Calculations on one Re adatom on free-standing monolayer 1H-MoS2 with a pore made by emptying the three S columns around one ring (where it lands) with r2SCAN+rVV10 yield a net atomic charge of Re from Bader analysis of -0.28 e, a m_Hirshfeld(Re) of 0.28 Bohr magnetons, a total spin magnetic moment of 1 Bohr magnetons and a minimum Re–Mo distance of 2.38 Å.
With r2SCAN meta-GGA, we obtain for Re interstitial in a-Ta40W35Si25 (relaxed from the largest voids, mean over sites) (remark: a learned potential made the glass) an electrons lost by Re at the lowest-barrier hop's transition state (Bader analysis) of -1.07 e, a V_B(Re) at the TS of the lowest-E_a hop of 19.4 Å3, a local magnetic moment of Re at the transition state of the lowest-barrier jump of 0 Bohr magnetons and a shortest interatomic distance to Re at the saddle point of the minimum-barrier jump of 2.42 Å.